Calculated properties

Q: What does r²SCAN give for FLi in Fm-3m, cubic?
A: The F<sub>vib</sub> including zero-point energy at 50 K is 62 meV/atom, the F<sub>vib</sub> including zero-point energy at 100 K is 62 meV/atom, the F<sub>vib</sub> including zero-point energy at 200 K is 56 meV/atom, the F<sub>vib</sub> including zero-point energy at 298 K is 42 meV/atom, the F<sub>vib</sub> including zero-point energy at 600 K is -38 meV/atom and the F<sub>vib</sub> including zero-point energy at 1000 K is -200 meV/atom.